With DFT (PBEsol), we obtain for the band of the O-H stretch of hydrogen-bonded OH bonded to Hf and Si (one mode per cell) at the reacting site before the step O-H* + O-HfI3* → (O)2HfI2* + HI (earlier: HfI4 binds at O-H and loses I as HI) on a-SiO2 terminated by OH at an areal density of 4.1 nm⁻² (1.5 nm² cell) (remark: not checked against measurements; one small patch, and a learned potential made the glass; rough, from few k-points) an infrared intensity (per cell, summed over both in-plane directions) of 1400 km/mol.